| formula | symmetry | theory | V/N [Å³/atom] |
|---|---|---|---|
| PtCo7Ge7Si | #8 | MACE-MPA-0 (machine-learned potential) | 14 |